Q: What does rVV10 give for the neutral copper interstitial in TaW₃S₇Se (space group Pm, no. 6) (24-atom cell)?
A: The density of states within about 0.4 eV of the Fermi energy is 0.147 states/eV per atom.

Q: What does GAM give for Zr₅Al₃N (space group P6₃/mcm, no. 193)?
A: The density of states within about 0.4 eV of the Fermi energy is 0.694 states/eV per atom.

Q: What does optPBE-vdW give for bismuth incorporated on the tin sublattice in AgCu₂SnSe₄ (space group I4̄2m, no. 121) (1 in 4)?
A: The density of states within about 0.4 eV of the Fermi energy is 0.516 states/eV per atom.

Task: estimate the rev-vdW-DF2 result for BaCaGa2Si2 (space group P63/mmc).
Answer: density of states within about 0.4 eV of the Fermi energy 0.392 states/eV per atom

Task: estimate the DFT (PBEsol) result for a neutral niobium-on-tungsten antisite defect in Ta₂NbWC₂ (space group P3m1, no. 156) (24-atom cell).
Answer: density of states within about 0.4 eV of the Fermi energy 0.341 states/eV per atom

Task: estimate the r2SCAN+SOC result for LaYGaAl (space group F4̄3m, no. 216).
Answer: density of states within about 0.4 eV of the Fermi energy 0.432 states/eV per atom

Task: estimate the r2SCAN+SOC result for a neutral Ga-on-Pd antisite in HfRuPdGa (space group I-4m2) (32-atom cell).
Answer: density of states within about 0.4 eV of the Fermi energy 0.388 states/eV per atom

Task: estimate the r2SCAN+SOC result for a neutral fluorine-site vacancy (2-fold site) in K₂NaCdF₆ (space group I4/m, no. 87) (30-atom cell) (remark: doubtful: the average over energy may be far from the value at the Fermi level itself, and can even change the other way).
Answer: density of states within about 0.4 eV of the Fermi energy 0.476 states/eV per atom

Q: What does DFT (r2SCAN) give for nickel incorporated on the palladium sublattice in TiPt₉Pd₂ (space group P4/mmm, no. 123) (1 in 4)?
A: The density of states within about 0.4 eV of the Fermi energy is 1.041 states/eV per atom, the spin polarization ratio near the Fermi energy is -9.89 %, the total magnetization of the cell is 1.885 μ_B and the maximum atom-resolved spin moment is 1.051 μ_B.

Q: What does HISS give for Ti₄Nb₃N₇ (space group C2/m, no. 12)?
A: The density of states within about 0.4 eV of the Fermi energy is 0.272 states/eV per atom.

Task: estimate the DFT (PBEsol) result for bismuth incorporated on the selenium sublattice (next to 1 Au and 3 Ni) in AuNi₅Se₈ (space group I4̄m2, no. 119) (1 in 16).
Answer: density of states within about 0.4 eV of the Fermi energy 0.603 states/eV per atom

Q: What does DFT (PBEsol) give for Ru₉Ir₅ (space group P3m1, no. 156)?
A: The density of states within about 0.4 eV of the Fermi energy is 0.868 states/eV per atom, the Hill shear modulus is 192.3 GPa, the Young's modulus (Voigt–Reuss–Hill average) is 490.2 GPa, the c11 is 650.4 GPa, the c12 is 220.5 GPa and the c13 is 203.0 GPa.

Q: What does GAM give for Zr2PdPt3Si4 (space group C222)?
A: The density of states within about 0.4 eV of the Fermi energy is 0.519 states/eV per atom.

Task: estimate the DFT (PBEsol) result for yttrium incorporated on the calcium sublattice in Ca₂MnNi₄Ge₃ (space group C222, no. 21) (1 in 6) (remark: not the ground state).
Answer: density of states within about 0.4 eV of the Fermi energy 0.716 states/eV per atom, spin polarization ratio near the Fermi energy -5.02 %, total magnetization of the cell 10.86 μ_B and maximum atom-resolved spin moment 3.302 μ_B

Task: estimate the HSE12s result for La₃Sn₄Bi (space group I4/mcm, no. 140).
Answer: density of states within about 0.4 eV of the Fermi energy 0.473 states/eV per atom

Q: What does BEEF-vdW give for sulfur incorporated on the selenium sublattice (6-fold site) in Nb₆SnSe₈ (space group P3̄, no. 147) (1 in 16) (remark: doubtful: the average over energy may be far from the value at the Fermi level itself, and can even change the other way)?
A: The density of states within about 0.4 eV of the Fermi energy is 0.380 states/eV per atom.